Computed values

Cu substituting for Hf in Hf2Si (I4/mcm) (1 in 16) was studied in HSE, where its ΔE_sub equals 2.91 eV.